cadmium cobalt fluoride (CdCo2F6) (space group P-31m) was studied in HSEsol (remark: doubtful), where its hole eff. mass (directional harmonic avg.) equals 8.887 m_0. A two-dimensional crystal of InGeTe3 (space group P-31m) (4L) was studied in r2SCAN+D3(BJ) (remark: doubtful), where its hole eff. mass (directional harmonic avg.) equals 0.258 m_0. Within MS2, beta-silicon nitride is found to have a hole eff. mass (directional harmonic avg.) of 1.007 m_0. Within rev-vdW-DF2, Ga2BN3 (space group Amm2) is found to have a hole eff. mass (directional harmonic avg.) of 2.836 m_0. Within HSEsol, beryllium mercury magnesium telluride (Be3HgMg2Te6) (space group Cm) is found to have a hole eff. mass (directional harmonic avg.) of 0.419 m_0. cesium silver phosphide (Cs3Ag3P2) (space group R-3m) was studied in r²SCAN, where its hole eff. mass (directional harmonic avg.) equals 1.073 m_0, its VRH shear modulus G equals 8.12 GPa, its modulus of elasticity (Hill average) equals 21.78 GPa, its elastic stiffness coefficient c11 equals 34.41 GPa, its elastic stiffness coefficient c12 equals 12.06 GPa and its elastic stiffness coefficient c13 equals 18.51 GPa. A sheet of W2SeTe3 (space group P2/m) (2 layers) was studied in rVV10, where its hole eff. mass (directional harmonic avg.) equals 1.638 m_0. Within r²SCAN, Ba8Pd4TeS3 (space group C2/m) is found to have a hole eff. mass (directional harmonic avg.) of 0.224 m_0 and a ΔH_mix relative to Ba2PdS (Imma) and Ba2PdTe (Imma) of 14.66 meV per atom. BaPbHgO2Br2 (space group Cm) was studied in MS-PBEl (remark: doubtful), where its hole eff. mass (directional harmonic avg.) equals 2.046 m_0. Within r2SCAN+D3(BJ)-ATM, a two-dimensional crystal of ordered InTe0.25Se0.375S0.375 (space group Cm) (layer count 1) is found to have a hole eff. mass (directional harmonic avg.) of 0.277 m_0. B4P2AsSb (space group Cm) was studied in BEEF-vdW, where its hole eff. mass (directional harmonic avg.) equals 0.277 m_0. Within r²SCAN, Cs4BeAsP (space group R3m) is found to have a hole eff. mass (directional harmonic avg.) of 1.305 m_0, a VRH shear modulus G of 6.40 GPa, a modulus of elasticity (Hill average) of 16.75 GPa, a ΔH_mix relative to Cs4BeP2 (R-3m) and Cs4BeAs2 (R-3m) of 0.307 meV per atom, a Poisson's ratio (Hill) of 0.308 and a speed of sound (longitudinal, polycrystalline) of 2.517 km s⁻¹. Within r²SCAN, BeZn3SeTe3 (space group Cm) is found to have a hole eff. mass (directional harmonic avg.) of 0.350 m_0, a VRH shear modulus G of 28.66 GPa, a modulus of elasticity (Hill average) of 73.17 GPa, a Poisson's ratio (Hill) of 0.276, a speed of sound (longitudinal, polycrystalline) of 4.139 km s⁻¹ and a transverse acoustic velocity vT in polycrystalline form of 2.301 km s⁻¹. NbVO5 (space group Pmn21) was studied in r2SCAN+rVV10, where its hole eff. mass (directional harmonic avg.) equals 2.102 m_0. Within r2SCAN+D3(BJ)-ATM, hafnium platinum selenide (Hf3PtSe8) (space group C2/m) is found to have a hole eff. mass (directional harmonic avg.) of 0.375 m_0. Within r2SCAN+D3(BJ), Hf2Pt3S7Se3 (space group Cm) is found to have a hole eff. mass (directional harmonic avg.) of 0.342 m_0. sodium silver tantalum nitride (NaAgTa2N4) (space group I-4) was studied in GGA-PBEsol, where its hole eff. mass (directional harmonic avg.) equals 1.098 m_0, its VRH shear modulus G equals 35.18 GPa, its modulus of elasticity (Hill average) equals 94.26 GPa, its highest Gamma-point phonon wavenumber of the calculated cell equals 944.6 cm^-1, its ΔH_mix relative to NaTaN2 (I-42d) and AgTaN2 (I-42d) equals 2.415 meV per atom and its Poisson's ratio (Hill) equals 0.340. ordered GaTe0.25Se0.5S0.25 (space group Pm) was studied in rev-vdW-DF2, where its hole eff. mass (directional harmonic avg.) equals 0.229 m_0, its VRH shear modulus G equals 16.46 GPa, its modulus of elasticity (Hill average) equals 41.18 GPa, its highest Gamma-point phonon wavenumber of the calculated cell equals 312.5 cm^-1 and its Poisson's ratio (Hill) equals 0.251. Within optB88-vdW, barium lead chloride (BaPbCl4) (space group P4/mmm) is found to have a hole eff. mass (directional harmonic avg.) of 1.587 m_0, a VRH shear modulus G of 10.82 GPa, a modulus of elasticity (Hill average) of 29.73 GPa, an elastic stiffness coefficient c11 of 54.88 GPa and an elastic stiffness coefficient c12 of 36.88 GPa. A sheet of UO2F2 (space group R-3m) (4 layers) was studied in r2SCAN+rVV10+SOC, where its hole eff. mass (directional harmonic avg.) equals 3.861 m_0. Within GGA-PBEsol, ordered BaScCuTe0.5Se2.5 (space group Amm2) is found to have a hole eff. mass (directional harmonic avg.) of 0.351 m_0 and a ΔH_mix relative to BaScCuTe3 (Cmcm) and BaScCuSe3 (Cmcm) of 20.89 meV per atom. A two-dimensional crystal of SnTeS4 (space group Pmn21) (2L) was studied in TPSS, where its hole eff. mass (directional harmonic avg.) equals 0.549 m_0. Rb2H2Te (space group C2/c) was studied in GGA-PBEsol (remark: doubtful), where its hole eff. mass (directional harmonic avg.) equals 2.733 m_0. ordered Cd0.5Mg0.125Zn0.375S0.25Te0.75 (space group Cm) was studied in GGA-PBEsol, where its hole eff. mass (directional harmonic avg.) equals 0.206 m_0 and its ΔH_mix relative to Cd2Zn2STe3 (P3m1) and Cd2Mg2STe3 (P3m1) equals -22.32 meV per atom. Mg2CdZn2S5 (space group I-4m2) was studied in r²SCAN, where its hole eff. mass (directional harmonic avg.) equals 0.590 m_0. Within GGA-PBEsol, Cs2HfBr2Cl3I (space group Fmm2) is found to have a hole eff. mass (directional harmonic avg.) of 0.751 m_0, a VRH shear modulus G of 5.79 GPa, a modulus of elasticity (Hill average) of 14.64 GPa, a highest Gamma-point phonon wavenumber of the calculated cell of 301.9 cm^-1, a ΔH_mix relative to Cs2HfBr5I (I4mm) and Cs2HfCl5I (I4mm) of 1.813 meV per atom and a Poisson's ratio (Hill) of 0.264. ordered Mg0.25Cd0.75Se0.25S0.25Te0.5 (space group Cm) was studied in LDA, where its hole eff. mass (directional harmonic avg.) equals 0.221 m_0. Al2Ga4AsP5 (space group P1) was studied in GGA-PBEsol, where its hole eff. mass (directional harmonic avg.) equals 0.294 m_0, its median ħω of optical transitions equals 4.305 eV and its ΔH_mix relative to Ga6AsP5 (R3) and Al6AsP5 (R3) equals 2.282 meV per atom. yttrium silver tin telluride (YAgSnTe3) (space group P21/m) was studied in GGA-PBEsol, where its hole eff. mass (directional harmonic avg.) equals 0.368 m_0, its VRH shear modulus G equals 19.99 GPa, its modulus of elasticity (Hill average) equals 52.08 GPa, its Poisson's ratio (Hill) equals 0.303 and its speed of sound (longitudinal, polycrystalline) equals 3.259 km s⁻¹. ordered Cd0.25Zn0.75S0.5Te0.5 (space group P3m1) was studied in r2SCAN+SOC, where its hole eff. mass (directional harmonic avg.) equals 0.235 m_0. Within GGA-PBEsol, K2Sc2TeSeS2 (space group Cm) is found to have a hole eff. mass (directional harmonic avg.) of 0.338 m_0, a VRH shear modulus G of 25.69 GPa, a modulus of elasticity (Hill average) of 63.94 GPa, a highest Gamma-point phonon wavenumber of the calculated cell of 295.2 cm^-1, a ΔH_mix relative to KScTeS (C2/m) and KScSeS (C2/m) of 4.809 meV per atom and a Poisson's ratio (Hill) of 0.244. Within HSE, sodium cadmium arsenide (NaCdAs) (space group F-43m) (remark: doubtful: the gap is so narrow that the bands may be inverted) is found to have a hole eff. mass (directional harmonic avg.) of 0.056 m_0.